DFT results

When the reaction O-H* + Ru(PhEt)(Et-chd) → O-Ru(PhEt)(Et-chd·H)* (Ru(PhEt)(Et-chd) = (1-ethyl-1,4-cyclohexadiene)(ethylbenzene)ruthenium) at a full inhibitor layer of bis(dimethylamino)dimethylsilane (bound by SiMe2(NMe2)2 + H* → SiC4H12N* + C2H7N; 2.1 per nm²) on a-SiO₂ with an OH site density of 4.1 sites/nm² (1.45 nm² cell) is calculated with optB88-vdW//r2SCAN+rVV10 (remark: not checked against measurements; a structure isn't fully relaxed; from a constrained structure, not a true saddle; includes a rearrangement of the surface; one patch of a glass that a learned potential made; the slab has a lower form), the apparent barrier (transition state vs. separated reactants) is 2.83 eV, the activation barrier from the adsorbed state is 4.04 eV and the shift of the transition-state energy by the inhibitor, inhibited less uninhibited surface, each at its best site is 3.99 eV.